Cu2InAlO4 (space group P-3m1) / SevenNet-0 (machine-learned potential) / ΔE_f -1.54 eV atom⁻¹
In4Ga4P2Sb3As3 (space group C2) / PBEsol+D3(BJ) (remark: doubtful: it includes the strain energy of another functional's geometry) / ΔE_f -0.08 eV atom⁻¹
ordered Zr0.25Hf0.75O2 (space group C222) / DFT (PBE) / ΔE_f -3.54 eV atom⁻¹
Ta4Mo2SiCN4 (space group Imm2) / revTPSS (remark: doubtful: it includes the strain energy of another functional's geometry) / ΔE_f -0.48 eV atom⁻¹
ordered W0.5Mo0.5Se2 (space group C2/m) / MACE-MPA-0+D3(BJ) (machine-learned potential) / ΔE_f -0.65 eV atom⁻¹
ordered Sb2Se1.5S1.5 (space group C2/m) / DFT-LDA (remark: doubtful: it includes the strain energy of another functional's geometry) / ΔE_f -0.29 eV atom⁻¹
LuNbO4 (space group P21) / MACE-MPA-0 (machine-learned potential) / ΔE_f -3.24 eV atom⁻¹
half-Heusler TaFeSb / MACE-MPA-0 (machine-learned potential) / ΔE_f -0.17 eV atom⁻¹